MgSn₂S₂Se (space group I4mm, no. 107), with the lattice vectors of MgPb₂S₂Se by HSE -> calculated E_g 0.86 eV
AgTeO3 (space group C2/m) by SCAN+rVV10 -> calculated E_g 0.00 eV
NaBaCdBi (space group P4/nmm) by HSE -> calculated E_g 0.00 eV
BaNa₂GeSSe₃ (space group Cm, no. 8), +1% (001) biaxial strain by HSE -> calculated E_g 2.79 eV
scandium indium sulfide (ScInS₂) (space group R-3m, no. 166) by rSCAN -> calculated E_g 0.61 eV
CaGa₂Se₂Te₂ (space group Cccm, no. 66), +3.6% (001) biaxial strain by B3LYP -> calculated E_g 2.12 eV
K₄Li₂AlGaP₄ (space group I222, no. 23), at a pressure of 4 GPa by PBE0 -> calculated E_g 3.38 eV
CuVO3 (space group Im-3), +0.8% biaxial strain in the (111) plane by GGA-PBEsol -> calculated E_g 0.00 eV
Sb₂RuFeO₆ (space group Cm, no. 8), [100] axis strained uniaxially by -1.5% by r²SCAN -> calculated E_g 0.00 eV
La₈Sb₃As₂S₃ (space group C2/m, no. 12) by GGA-PBEsol -> calculated E_g 0.00 eV
Ge₂SiN₄ (space group Fd-3m, no. 227), -2.25% (001) biaxial strain by SCAN -> calculated E_g 2.02 eV
nickel titanium oxide (NiTiO₃) (space group R32, no. 155), R32 configuration, 12% heteroatomic pairs by GGA-PBEsol -> calculated E_g 0.00 eV